Task: estimate the GGA-PBEsol result for Mo3Rh2Pt (space group P4/mmm).
Answer: E$_f$ -0.24 eV atom⁻¹

Q: What does r²SCAN give for NaTl$_2$GaF$_6$ (space group P$\bar{3}$m1)?
A: The cell volume per atom is 17.8 Å3/atom.

Task: estimate the r2SCAN+D3(BJ) result for Li$_2$TeIBr$_5$ (space group Cm) (remark: without LO-TO splitting).
Answer: highest-frequency Γ mode without LO–TO splitting 272 cm-1

Q: What does N12 give for FePdPt$_2$ (space group P4/mmm)?
A: The near-Fermi-level density of states (DOS, window half-width ≈ 0.2 eV) is 1.155 states/eV per atom and the maximum spin magnetic moment on a single atom is 3.033 Bohr magnetons.